DFT results

According to LAK on r2SCAN geometries, a Zn atom (with a share of the trapped electrons; neighbours O at 1.89 and 2.11 Å; nearest metal Zn at 2.40 Å; 4.18 Å from the defect) at interstitial H (charge -1; as a hydroxyl; nearest metals Zn at 2.3 Å, Zn at 2.3 Å, Ga at 2.4 Å, Zn at 2.4 Å and Zn at 2.6 Å) in amorphous gallium-zinc oxide (1:5 Ga:Zn) (remark: such values missed their lab check; a learned potential made the glass; it may ionize in a larger cell; metals trap two of the electrons, and in HSE06 such forms are almost never as stable as charge +1; the sign means little, as η is near 1) has a quadrupole coupling C_Q of ⁶⁷Zn of -43.2 MHz and a field-gradient asymmetry η of 0.91.
According to HSE06 on r2SCAN geometries, a Zn atom (bonded to 4 O; 3.87 Å from the defect) at an O vacancy (charge +2; the missing O was bonded to 1 Ga and 2 Zn; nearest metals Zn at 1.8 Å, Ga at 1.9 Å, Zn at 2.2 Å, Ga at 3.1 Å and Zn at 3.4 Å) in amorphous Ga-Zn oxide (Ga:Zn = 1:2) (remark: such values missed their lab check; a learned potential made the glass; includes a lasting rearrangement of the glass) has a quadrupole coupling C_Q of ⁶⁷Zn of 20.9 MHz.
According to r2SCAN meta-GGA, a Zn atom (bonded to 4 O; 3.48 Å from the defect) at an O vacancy holding one H (charge +1; as H on metal; the missing O was bonded to 2 In and 2 Zn; nearest metals Zn at 2.0 Å, Zn at 2.0 Å, In at 2.2 Å, In at 2.9 Å and Zn at 3.2 Å) in amorphous indium-zinc oxide (1:5 In:Zn) (remark: such values missed their lab check; a learned potential made the glass) has a quadrupole coupling C_Q of ⁶⁷Zn of -14.8 MHz and a field-gradient asymmetry η of 0.68.
According to r2SCAN meta-GGA, a Zn atom (bonded to 4 O; 2.40 Å from the defect) at interstitial H (charge -1; as a hydroxyl; nearest metals Zn at 2.3 Å, Zn at 2.4 Å, Zn at 2.5 Å, In at 2.5 Å and Zn at 2.8 Å) in a-In–Ga–Zn–O with cation ratio In:Ga:Zn = 5:1:6 (remark: such values missed their lab check; a learned potential made the glass; it may ionize in a larger cell; metals trap two of the electrons, and in HSE06 such forms are almost never as stable as charge +1) has a quadrupole coupling C_Q of ⁶⁷Zn of 16.0 MHz and a field-gradient asymmetry η of 0.73.